DFT results

optB88-vdW//r2SCAN+rVV10 gives the reaction [C6H5S]* + MoCl5 → Cl* + [C6H5S]MoCl4 at a full inhibitor layer of benzenethiol (bound by PhSH + NH2* → C6H5S* + NH3; 3.4 per nm²), less one molecule per cell, on amorphous Si3N4 with 4.3 NH2 and 4.3 NH per nm² (1.16 nm² cell) (remark: not checked against measurements; its edge-sharing tetrahedra may be unusually reactive; its electronic state is in doubt; one patch of a glass that a learned potential made; the slab has a lower form) an energy of the adsorbed products relative to the separated reactants of -1.63 eV.